DFT results

| Crystal | Symmetry | Case | Method | Result |
|---|---|---|---|---|
| cubic IrAl<sub>2</sub> | Fm-3m, No. 225 | - | DFT (PBEsol) | DOS within ~0.4 eV of E<sub>F</sub> 0.420 states/eV per atom |
| ZrHfSi2 | Pmn21 | - | rev-vdW-DF2 | DOS within ~0.4 eV of E<sub>F</sub> 0.301 states/eV per atom |
| tetragonal Rh<sub>3</sub>Mg<sub>2</sub>In | P4/mmm, No. 123 | - | rev-vdW-DF2 | DOS within ~0.4 eV of E<sub>F</sub> 0.513 states/eV per atom |
| orthorhombic Sr<sub>2</sub>Ca<sub>2</sub>NiCo<sub>3</sub> | Pmm2, No. 25 | SL with (m, n) = (1, 1) | DFT-LDA | DOS within ~0.4 eV of E<sub>F</sub> 1.121 states/eV per atom; spin polarization P close to the Fermi level -34.28 %; maximum atom-resolved spin moment 0.789 μ_B |